Computed values

According to PBEsol, NaY2AgSe4 (space group P2/m) (remark: doubtful) has an electron effective mass of 0.56 m0. At the r2SCAN level, K5AuI3Br (space group Cm) shows an electron effective mass of 0.94 m0. According to MS1, NaAu3TiTe4 (space group P-43m) has an electron effective mass of 0.27 m0. According to HSE06, InGa3Sb4 (space group Pmm2) has an electron effective mass of 0.03 m0. According to r²SCAN+D4, Ba5SeS3Te (space group Cm) (remark: doubtful) has an electron effective mass of 0.43 m0. At the r2SCAN level, AgInSnTe4 (space group I-4) shows an electron effective mass of 0.12 m0. At the WC level, Al4PAs2Sb (space group P-4m2) shows an electron effective mass of 0.29 m0. According to HSE06, KAgRbIrH6 (space group F-43m) has an electron effective mass of 0.78 m0. According to r2SCAN, SrAg2Se2 (space group P-3m1) has an electron effective mass of 0.14 m0. At the PBEsol+D3 level, Ba2Al2O5 (space group I-42m) shows an electron effective mass of 0.54 m0. At the LDA level, CuAl4GaO8 (space group R3m) shows an electron effective mass of 0.35 m0. At the r2SCAN level, RbMgP3O6 (space group R3) shows an electron effective mass of 1.27 m0.